Simulation summary

HSE06 + Boltzmann transport with a constant relaxation time gives CaZnGe (space group P63/mmc) (r2SCAN structure) (remark: the same calculation in r2SCAN missed its lab check on Hall coefficients for a constant mean free path; its Fermi surface is small, so slight doping could change this greatly; the mean Hall coefficient's sign depends on the scattering that is assumed) an ordinary weak-field Hall coefficient at 295 K (negative if electron-like) (field along a) of 196 ×10⁻¹⁰ m³/C, an ordinary weak-field Hall coefficient at 295 K (negative if electron-like) (field along c) of 1080 ×10⁻¹⁰ m³/C and an ordinary weak-field Hall coefficient at 295 K (negative if electron-like) (averaged over directions) of 493 ×10⁻¹⁰ m³/C.
LAK + Boltzmann transport with a constant relaxation time predicts that Au3Zr (space group No. 59) (geometry optimized at the r²SCAN level, axis convention a < c < b) (remark: the same calculation in r2SCAN missed its lab check on Hall coefficients for a constant mean free path; the mean Hall coefficient's sign depends on the scattering that is assumed; so anisotropic that a polycrystal's value can lie far from the mean) has an ordinary weak-field Hall coefficient at 295 K (negative if electron-like) (field along a) of -3.36 ×10⁻¹⁰ m³/C, an ordinary weak-field Hall coefficient at 295 K (negative if electron-like) (field along b) of -1.24 ×10⁻¹⁰ m³/C, an ordinary weak-field Hall coefficient at 295 K (negative if electron-like) (field along c) of -0.636 ×10⁻¹⁰ m³/C and an ordinary weak-field Hall coefficient at 295 K (negative if electron-like) (averaged over directions) of -1.74 ×10⁻¹⁰ m³/C.
LAK + Boltzmann transport with a constant relaxation time predicts that HfOs (space group No. 221) (cell and coordinates from the r²SCAN meta-GGA) (remark: the same calculation in r2SCAN missed its lab check on Hall coefficients for a constant mean free path) has an ordinary weak-field Hall coefficient at 295 K (negative if electron-like) of 8.53 ×10⁻¹⁰ m³/C.
r²SCAN+SOC + Boltzmann transport with a constant relaxation time gives Al2Sn2Sr3 (space group No. 71) (relaxed using the r2SCAN functional, a the shortest axis and c the longest) (remark: the same calculation in r2SCAN missed its lab check on Hall coefficients for a constant mean free path; a component's sign depends on the scattering that is assumed; so anisotropic that a polycrystal's value can lie far from the mean) an ordinary weak-field Hall coefficient at 295 K (negative if electron-like) (field along a) of 3.07 ×10⁻¹⁰ m³/C, an ordinary weak-field Hall coefficient at 295 K (negative if electron-like) (field along b) of 0.668 ×10⁻¹⁰ m³/C, an ordinary weak-field Hall coefficient at 295 K (negative if electron-like) (field along c) of 5.78 ×10⁻¹⁰ m³/C and an ordinary weak-field Hall coefficient at 295 K (negative if electron-like) (averaged over directions) of 3.17 ×10⁻¹⁰ m³/C.
r²SCAN + Boltzmann transport with electron-phonon scattering gives B1 LaS (remark: this method missed its lab check on Hall coefficients for a constant mean free path; without dispersion, so weakly bound layers or chains may lie too far apart) an ordinary weak-field Hall coefficient at 295 K (negative if electron-like) of -2.93 ×10⁻¹⁰ m³/C and a phonon-limited Hall mobility at 295 K of 17 cm²/(V s).
r²SCAN + Boltzmann transport with a constant mean free path predicts that Heusler Au2ZrIn (space group Fm-3m) (r2SCAN structure) (remark: this method missed its lab check) has an ordinary weak-field Hall coefficient at 295 K (negative if electron-like) of -4.50 ×10⁻¹⁰ m³/C.
PBEsol + Boltzmann transport with a constant relaxation time gives CsCl-type RuSi (cell and coordinates from the r²SCAN meta-GGA) (remark: the same calculation in r2SCAN missed its lab check on Hall coefficients for a constant mean free path; the mean Hall coefficient's sign depends on the scattering that is assumed) an ordinary weak-field Hall coefficient at 295 K (negative if electron-like) of -1.34 ×10⁻¹⁰ m³/C.
PBEsol + Boltzmann transport with a constant relaxation time predicts that In4PdSr (space group No. 63) (geometry optimized at the r²SCAN level, axis convention a < c < b) (remark: the same calculation in r2SCAN missed its lab check on Hall coefficients for a constant mean free path; a component's sign depends on the scattering that is assumed) has an ordinary weak-field Hall coefficient at 295 K (negative if electron-like) (field along a) of 0.213 ×10⁻¹⁰ m³/C, an ordinary weak-field Hall coefficient at 295 K (negative if electron-like) (field along b) of 0.428 ×10⁻¹⁰ m³/C, an ordinary weak-field Hall coefficient at 295 K (negative if electron-like) (field along c) of 3.12 ×10⁻¹⁰ m³/C and an ordinary weak-field Hall coefficient at 295 K (negative if electron-like) (averaged over directions) of 1.25 ×10⁻¹⁰ m³/C.
r²SCAN + Boltzmann transport with a constant relaxation time gives CoGa8Lu2 (space group No. 123) (cell and coordinates from the r²SCAN meta-GGA) (remark: this method missed its lab check on Hall coefficients for a constant mean free path; so anisotropic that a polycrystal's value can lie far from the mean) an ordinary weak-field Hall coefficient at 295 K (negative if electron-like) (field along a) of -1.23 ×10⁻¹⁰ m³/C, an ordinary weak-field Hall coefficient at 295 K (negative if electron-like) (field along c) of -3.40 ×10⁻¹⁰ m³/C and an ordinary weak-field Hall coefficient at 295 K (negative if electron-like) (averaged over directions) of -1.95 ×10⁻¹⁰ m³/C.
HSE06 + Boltzmann transport with a constant relaxation time predicts that AuSnY (space group No. 186) (cell and coordinates from the r²SCAN meta-GGA) (remark: the same calculation in r2SCAN missed its lab check on Hall coefficients for a constant mean free path; the mean Hall coefficient's sign depends on the scattering that is assumed) has an ordinary weak-field Hall coefficient at 295 K (negative if electron-like) (field along a) of 131 ×10⁻¹⁰ m³/C, an ordinary weak-field Hall coefficient at 295 K (negative if electron-like) (field along c) of 193 ×10⁻¹⁰ m³/C and an ordinary weak-field Hall coefficient at 295 K (negative if electron-like) (averaged over directions) of 151 ×10⁻¹⁰ m³/C.
LAK + Boltzmann transport with a constant relaxation time gives Os2Sc (space group No. 194) (cell and coordinates from the r²SCAN meta-GGA) (remark: the same calculation in r2SCAN missed its lab check on Hall coefficients for a constant mean free path; a component's sign depends on the scattering that is assumed; so anisotropic that a polycrystal's value can lie far from the mean) an ordinary weak-field Hall coefficient at 295 K (negative if electron-like) (field along a) of 0.570 ×10⁻¹⁰ m³/C, an ordinary weak-field Hall coefficient at 295 K (negative if electron-like) (field along c) of 0.271 ×10⁻¹⁰ m³/C and an ordinary weak-field Hall coefficient at 295 K (negative if electron-like) (averaged over directions) of 0.470 ×10⁻¹⁰ m³/C.
PBEsol + Boltzmann transport with a constant mean free path gives Cu4Si4Zr3 (space group No. 71) (relaxed using the r2SCAN functional, a the shortest axis and c the longest) (remark: the same calculation in r2SCAN missed its lab check) an ordinary weak-field Hall coefficient at 295 K (negative if electron-like) (field along a) of -1.55 ×10⁻¹⁰ m³/C, an ordinary weak-field Hall coefficient at 295 K (negative if electron-like) (field along b) of 3.20 ×10⁻¹⁰ m³/C, an ordinary weak-field Hall coefficient at 295 K (negative if electron-like) (field along c) of 6.35 ×10⁻¹⁰ m³/C and an ordinary weak-field Hall coefficient at 295 K (negative if electron-like) (averaged over directions) of 2.67 ×10⁻¹⁰ m³/C.
LAK + Boltzmann transport with a constant relaxation time predicts that CuNb4Si (space group No. 124) (cell and coordinates from the r²SCAN meta-GGA) (remark: the same calculation in r2SCAN missed its lab check on Hall coefficients for a constant mean free path; the mean Hall coefficient's sign depends on the scattering that is assumed; so anisotropic that a polycrystal's value can lie far from the mean) has an ordinary weak-field Hall coefficient at 295 K (negative if electron-like) (field along a) of -3.25 ×10⁻¹⁰ m³/C, an ordinary weak-field Hall coefficient at 295 K (negative if electron-like) (field along c) of 0.607 ×10⁻¹⁰ m³/C and an ordinary weak-field Hall coefficient at 295 K (negative if electron-like) (averaged over directions) of -1.96 ×10⁻¹⁰ m³/C.
HSE06 + Boltzmann transport with a constant mean free path gives CPbZr2 MAX phase (cell and coordinates from the r²SCAN meta-GGA) (remark: the same calculation in r2SCAN missed its lab check; so anisotropic that a polycrystal's value can lie far from the mean) an ordinary weak-field Hall coefficient at 295 K (negative if electron-like) (field along a) of -3.13 ×10⁻¹⁰ m³/C, an ordinary weak-field Hall coefficient at 295 K (negative if electron-like) (field along c) of -2.04 ×10⁻¹⁰ m³/C and an ordinary weak-field Hall coefficient at 295 K (negative if electron-like) (averaged over directions) of -2.77 ×10⁻¹⁰ m³/C.
PBEsol + Boltzmann transport with electron-phonon scattering predicts that CrB-type AlHf (space group No. 63) (axes a < c < b) (remark: the same calculation in r2SCAN missed its lab check on Hall coefficients for a constant mean free path; so anisotropic that a polycrystal's value can lie far from the mean) has an ordinary weak-field Hall coefficient at 295 K (negative if electron-like) (field along a) of 10.8 ×10⁻¹⁰ m³/C, an ordinary weak-field Hall coefficient at 295 K (negative if electron-like) (field along b) of 0.686 ×10⁻¹⁰ m³/C, an ordinary weak-field Hall coefficient at 295 K (negative if electron-like) (field along c) of 1.49 ×10⁻¹⁰ m³/C, an ordinary weak-field Hall coefficient at 295 K (negative if electron-like) (averaged over directions) of 4.31 ×10⁻¹⁰ m³/C and a phonon-limited Hall mobility at 295 K (from the means over directions) of 15 cm²/(V s).
PBEsol + Boltzmann transport with a constant mean free path gives L12 Pt3Zn (space group No. 221) (cell and coordinates from the r²SCAN meta-GGA) (remark: the same calculation in r2SCAN missed its lab check) an ordinary weak-field Hall coefficient at 295 K (negative if electron-like) of 0.568 ×10⁻¹⁰ m³/C.